DFT results

rev-vdW-DF2 gives the MoOBr adsorbate on a tetragonal MoSi₂(112) slab with Si termination and a pre-existing O adlayer of 12.1 atoms nm⁻² (1.24 nm² cell) (remark: the surface itself rearranges; the layer rearranges into a higher form than its reference, and a lower one may exist; the layer has a lower arrangement that the search missed; may include a further rebuilding of the surface) a d_min(Mo–Si), adsorbate Mo to surface Si of 2.46 angstrom, a shortest Mo(adsorbate)–Mo(surface) bond length of 3.33 angstrom, a d_min(O–Si), adsorbate O to surface Si of 1.67 angstrom, a d_Mo–Br of the adsorbed species of 2.45 angstrom and a d_Mo–O of the adsorbed species of 1.91 angstrom. rev-vdW-DF2 predicts that Mo(OH)Cl₄ on the Si-terminated (110) surface of Mo₃Si has a d_min(Mo–Si), adsorbate Mo to surface Si of 2.72 angstrom, a shortest Mo(adsorbate)–Mo(surface) bond length of 2.75 angstrom, a d_min(Cl–Mo), adsorbate Cl to surface Mo of 2.55 angstrom, a d_min(Cl–Si), adsorbate Cl to surface Si of 2.28 angstrom, a d_min(O–Si), adsorbate O to surface Si of 1.76 angstrom and a longest Mo–Cl bond in the adsorbed species of 2.50 angstrom.